Simulation summary

Formula	Case	Functional	Remark	Result
gas-phase reaction TaF4Cl → TaF3Cl + F	-	ωB97M(2)//PBE0-D3(BJ)	-	reaction enthalpy for bond cleavage at 298 K 567.0 kJ mol⁻¹
gas-phase reaction AlMe2Cl(CO) → AlMe2Cl + CO	-	CCSD(T)//PBE0-D3(BJ)	-	reaction enthalpy for bond cleavage at 298 K 28.8 kJ mol⁻¹
gas-phase reaction Pt(MeCp)Me3 → Pt(MeCp)Me2 + Me	-	ωB97M-V//PBE0-D3(BJ)	not checked against measurements	reaction enthalpy for bond cleavage at 298 K 217.3 kJ mol⁻¹; Gibbs free energy change of the reaction at 298 K and 1 bar 165 kJ mol⁻¹; Gibbs free energy change of the reaction at 500 K and 1 bar 129 kJ mol⁻¹; Gibbs free energy change of the reaction at 700 K and 1 bar 94 kJ mol⁻¹
gas-phase reaction GeCl3(SMe) → GeCl3 + SMe	-	CCSD(T)//PBE0-D3(BJ)	not checked against measurements	reaction enthalpy for bond cleavage at 298 K 302.8 kJ mol⁻¹
the gas-phase reaction Zn(allyl)2 → Zn(allyl) + allyl	-	CCSD(T)//PBE0-D3(BJ)	not checked against measurements; the program warned about an electronic state	reaction enthalpy for bond cleavage at 298 K 248.9 kJ mol⁻¹
the gas-phase reaction TiH(NMe2)3 → Ti(NMe2)3 + H	-	ωB97M(2)//PBE0-D3(BJ)	not checked against measurements	reaction enthalpy for bond cleavage at 298 K 292.8 kJ mol⁻¹
gas-phase reaction WCl2(NH2)4 → WCl(NH2)4 + Cl	-	CCSD(T)//PBE0-D3(BJ)	-	reaction enthalpy for bond cleavage at 298 K 240.4 kJ mol⁻¹
gas-phase reaction AlMe2(NHtBu) → AlMe2 + NHtBu	-	r2SCAN-D4//PBE0-D3(BJ)	not checked against measurements	reaction enthalpy for bond cleavage at 298 K 399.8 kJ mol⁻¹
gas-phase reaction Ag(hfac)(thf) → Ag(hfac) + THF	hfac: hexafluoroacetylacetonato, thf: tetrahydrofuran	ωB97M-V//PBE0-D3(BJ)	not checked against measurements	reaction enthalpy for bond cleavage at 298 K 76.3 kJ mol⁻¹; Gibbs free energy change of the reaction at 298 K and 1 bar 28 kJ mol⁻¹; Gibbs free energy change of the reaction at 500 K and 1 bar -9 kJ mol⁻¹; Gibbs free energy change of the reaction at 700 K and 1 bar -45 kJ mol⁻¹
the gas-phase reaction GeH3(SiH3) → GeH3 + SiH3	-	CCSD(T)//PBE0-D3(BJ)	-	reaction enthalpy for bond cleavage at 298 K 305.6 kJ mol⁻¹
gas-phase reaction MoO2Cl2(CO) → MoO2Cl2 + CO	-	ωB97M-V//PBE0-D3(BJ)	this method missed its lab check; a ligand is only loosely held	reaction enthalpy for bond cleavage at 298 K 5.9 kJ mol⁻¹; Gibbs free energy change of the reaction at 298 K and 1 bar -28 kJ mol⁻¹; Gibbs free energy change of the reaction at 500 K and 1 bar -53 kJ mol⁻¹; Gibbs free energy change of the reaction at 700 K and 1 bar -79 kJ mol⁻¹
gas-phase reaction GeMe → Ge + Me	-	ωB97M-V//PBE0-D3(BJ)	-	reaction enthalpy for bond cleavage at 298 K 251.9 kJ mol⁻¹; Gibbs free energy change of the reaction at 298 K and 1 bar 220 kJ mol⁻¹; Gibbs free energy change of the reaction at 500 K and 1 bar 198 kJ mol⁻¹; Gibbs free energy change of the reaction at 700 K and 1 bar 175 kJ mol⁻¹
gas-phase reaction MgPhCl → MgCl + Ph	-	PBE0-D3(BJ)	not checked against measurements	reaction enthalpy for bond cleavage at 298 K 284.7 kJ mol⁻¹; entropy of reaction at 298 K and 1 bar 155 J/(mol K)
gas-phase reaction ZrCpMe3 → ZrCpMe2 + Me	-	PBE0-D3(BJ)	not checked against measurements	reaction enthalpy for bond cleavage at 298 K 293.3 kJ mol⁻¹; entropy of reaction at 298 K and 1 bar 155 J/(mol K)
gas-phase reaction ZrCp2Cl2 → ZrCp2Cl + Cl	-	CCSD(T)//PBE0-D3(BJ)	not checked against measurements	reaction enthalpy for bond cleavage at 298 K 422.2 kJ mol⁻¹
gas-phase reaction TaCl4(StBu) → TaCl4 + StBu	-	PBE0-D3(BJ)	not checked against measurements	reaction enthalpy for bond cleavage at 298 K 260.7 kJ mol⁻¹; entropy of reaction at 298 K and 1 bar 189 J/(mol K)
the gas-phase reaction SnCl2(NH2)2 → SnCl2(NH2) + NH2	-	r2SCAN-D4//PBE0-D3(BJ)	not checked against measurements	reaction enthalpy for bond cleavage at 298 K 271.7 kJ mol⁻¹
the gas-phase reaction IrCp(CO)(thf) → IrCp(thf) + CO	thf: tetrahydrofuran	ωB97M-V//PBE0-D3(BJ)	not checked against measurements	reaction enthalpy for bond cleavage at 298 K 258.7 kJ mol⁻¹; Gibbs free energy change of the reaction at 298 K and 1 bar 207 kJ mol⁻¹; Gibbs free energy change of the reaction at 500 K and 1 bar 171 kJ mol⁻¹; Gibbs free energy change of the reaction at 700 K and 1 bar 136 kJ mol⁻¹
gas-phase reaction GaH2Br → GaHBr + H	-	ωB97M(2)//PBE0-D3(BJ)	not checked against measurements	reaction enthalpy for bond cleavage at 298 K 327.6 kJ mol⁻¹
the gas-phase reaction SnMe3(hfac) → SnMe3 + hfac	hfac: hexafluoroacetylacetonato	CCSD(T)//PBE0-D3(BJ)	not checked against measurements	reaction enthalpy for bond cleavage at 298 K 356.3 kJ mol⁻¹
gas-phase reaction BMe2(Me-amd) → BMe2 + Me-amd	Me-amd: N,N'-dimethylacetamidinato	ωB97M(2)//PBE0-D3(BJ)	not checked against measurements	reaction enthalpy for bond cleavage at 298 K 506.9 kJ mol⁻¹
the gas-phase reaction SiCl3(Me-amd) → SiCl2(Me-amd) + Cl	Me-amd: N,N'-dimethylacetamidinato	PBE0-D3(BJ)	-	reaction enthalpy for bond cleavage at 298 K 439.8 kJ mol⁻¹; entropy of reaction at 298 K and 1 bar 155 J/(mol K)
gas-phase reaction PH2(NEt2) → PH2 + NEt2	-	ωB97M(2)//PBE0-D3(BJ)	not checked against measurements	reaction enthalpy for bond cleavage at 298 K 278.1 kJ mol⁻¹
gas-phase reaction VOI3 → VOI2 + I	-	CCSD(T)//PBE0-D3(BJ)	-	reaction enthalpy for bond cleavage at 298 K 198.8 kJ mol⁻¹